Computed values

[r2SCAN] Fe3Co4Al (space group R-3m): largest local moment = 3.07 μ_B, magnetisation μ_0M = 1.91 T, absolute spin polarisation at the Fermi level = 89 %, E(lowest non-FM order) − E(FM) = 101 meV per magnetic atom